formula & space group & system & method & result \\
\hline
AgCuIn$_4$ & I422 & (100) facet, 13.5 Å slab & PET-MAD-S 1.6 (machine-learned potential) & surface energy 0.59 J/m² \\
Mg2Zn3S3Se2 & R3m & (11-20) surface, 7.9 Å film & PW91 & ionization potential 6.07 eV \\